Calculated properties

formula; symmetry; system; method; remark; result
Pt4Ru5; No. 139; (110) facet, 11.5 Å film; HISS; doubtful: it includes the strain energy of another functional's geometry; surface energy 2.6 J/m2
CsPbAs; R3m; -; HSE06; -; formation energy -0.4 eV/atom